Computed values

We ran HSE06 on r²SCAN+rVV10 geometries on layered hexagonal (held flat) AlN with Sr on 8.33% of the cation sites and Ge on 8.33% of the cation sites (stress-free, one quasi-random Al40Sr4Ge4N48 cell) (remark: not checked against measurements) and found that its highest filled level relative to the wurtzite phase's (aligned at the anions) is 0.43 eV and its lowest empty level relative to the wurtzite phase's (aligned at the anions) is 0.07 eV.
When layered hexagonal (held flat) GaN with Mg on 12.5% of the cation sites and Ge on 12.5% of the cation sites (stress-free, one quasi-random Ga36Mg6Ge6N48 cell) is calculated with HSE06 on r²SCAN+rVV10 geometries (remark: not checked against measurements), the highest filled level relative to the wurtzite phase's (aligned at the anions) is 0.27 eV and the lowest empty level relative to the wurtzite phase's (aligned at the anions) is 0.05 eV.
When cubic zinc-blende ZnO with Si substituted on 4.17% of the cation sites and 4.17% of the cation sites left vacant for charge compensation (stress-free, one quasi-random Zn44Si2O48 cell) is calculated with HSE06 on r²SCAN+rVV10 geometries (remark: not checked against measurements), the highest filled level relative to the wurtzite phase's (aligned at the anions) is 0.10 eV and the lowest empty level relative to the wurtzite phase's (aligned at the anions) is -0.14 eV.
When zinc blende GaN with Cr on 25% of the cation sites (stress-free, one quasi-random Ga36Cr12N48 cell) is calculated with HSE06 on r²SCAN+rVV10 geometries (remark: not checked against measurements), the highest filled level relative to the wurtzite phase's (aligned at the anions) is 0.09 eV and the lowest empty level relative to the wurtzite phase's (aligned at the anions) is 0.03 eV.
We ran HSE06 on r²SCAN+rVV10 geometries on (Mg, Si) co-doped layered hexagonal Al0.67Sc0.33N with 4.17% Mg and 4.17% Si on the cation sites, layers held flat (stress-free, one quasi-random Al28Sc16Si2Mg2N48 cell) (remark: not checked against measurements) and found that its highest filled level relative to the wurtzite phase's (aligned at the anions) is 1.13 eV and its lowest empty level relative to the wurtzite phase's (aligned at the anions) is -0.41 eV.
When (In, La) co-doped layered hexagonal AlN with 8.33% In and 8.33% La on the cation sites, layers held flat (stress-free, one quasi-random Al40In4La4N48 cell) is calculated with HSE06 on r²SCAN+rVV10 geometries (remark: not checked against measurements), the highest filled level relative to the wurtzite phase's (aligned at the anions) is 0.43 eV and the lowest empty level relative to the wurtzite phase's (aligned at the anions) is 0.15 eV.
We ran HSE06 on r²SCAN+rVV10 geometries on (Na, In) co-doped layered hexagonal ZnO with 8.33% Na and 8.33% In on the cation sites, layers held flat (stress-free, one quasi-random Zn40Na4In4O48 cell) (remark: not checked against measurements) and found that its highest filled level relative to the wurtzite phase's (aligned at the anions) is -0.05 eV and its lowest empty level relative to the wurtzite phase's (aligned at the anions) is 0.12 eV.
When (Li, Ta) co-doped layered hexagonal AlN with 4.17% Li and 4.17% Ta on the cation sites, layers held flat (stress-free, one quasi-random Al44Li2Ta2N48 cell) is calculated with HSE06 on r²SCAN+rVV10 geometries (remark: not checked against measurements), the highest filled level relative to the wurtzite phase's (aligned at the anions) is 0.57 eV and the lowest empty level relative to the wurtzite phase's (aligned at the anions) is -0.15 eV.
We ran HSE06 on r²SCAN+rVV10 geometries on rock salt Zn0.67Mg0.33O with La on 4.17% of the cation sites and compensating vacancies on 2.08% of the cation sites (stress-free, one quasi-random Zn29Mg16La2O48 cell) (remark: not checked against measurements) and found that its highest filled level relative to the wurtzite phase's (aligned at the anions) is 0.20 eV and its lowest empty level relative to the wurtzite phase's (aligned at the anions) is 0.43 eV.
We ran HSE06 on r²SCAN+rVV10 geometries on zinc blende AlN with Mg on 12.5% of the cation sites and Zr on 12.5% of the cation sites (stress-free, one quasi-random Al36Mg6Zr6N48 cell) (remark: not checked against measurements) and found that its highest filled level relative to the wurtzite phase's (aligned at the anions) is 0.37 eV and its lowest empty level relative to the wurtzite phase's (aligned at the anions) is -0.85 eV.
We ran HSE06 on r²SCAN+rVV10 geometries on zinc blende AlN with Li on 8.33% of the cation sites and V on 8.33% of the cation sites (stress-free, one quasi-random Al40Li4V4N48 cell) (remark: not checked against measurements; an electronic state is unsure) and found that its highest filled level relative to the wurtzite phase's (aligned at the anions) is 0.97 eV and its lowest empty level relative to the wurtzite phase's (aligned at the anions) is 1.17 eV.